First-principles data

1. YSF (yttrium sulfofluoride) [P63/mmc]: HSE06 calculated VBM–CBM gap 3.59 eV
2. NaHSe (sodium hydroselenide) [Cc]: DD-r2SCANH with spin-orbit coupling calculated VBM–CBM gap 5.27 eV
3. AlB2-type MnB2 [P6/mmm]: r2SCAN calculated VBM–CBM gap 0.00 eV; vs experiment: band gap 0 eV (a metal, no gap)
4. Tl3InAs2 [Ibam]: HSE06 calculated VBM–CBM gap 0.00 eV
5. Pb2TlKS3 [Cc]: HSE06 calculated VBM–CBM gap 1.85 eV
6. TmOI [P4/nmm]: HSE06 (remark: 4f levels left out) calculated VBM–CBM gap 4.31 eV
7. GdLa2O4Br [P4/mmm]: r2SCAN+rVV10 calculated VBM–CBM gap 2.88 eV
8. MgTiO2 [Cm], no spin: r2SCANh calculated VBM–CBM gap 0.79 eV
9. CdBiO2Cl [P21/m]: an optimally tuned hybrid with spin-orbit coupling calculated VBM–CBM gap 4.53 eV
10. ordered Cs0.5K0.5HgCl3 [I422]: HSEsol calculated VBM–CBM gap 1.46 eV
11. Ba2EuSbO6 [R-3]: r2SCAN calculated VBM–CBM gap 0.44 eV
12. BiPbO2F [P4/nmm]: optB86b-vdW calculated VBM–CBM gap 1.02 eV
13. ReLaCaC2 [Pnma]: r2SCAN calculated VBM–CBM gap 0.00 eV
14. LiCuB2Se4 [I-4]: HSE06 calculated VBM–CBM gap 2.61 eV
15. BaSrOs2O6 [P4/mmm]: r2SCAN calculated VBM–CBM gap 0.00 eV
16. CaRuRh2B2 [Cmmm]: r2SCAN calculated VBM–CBM gap 0.00 eV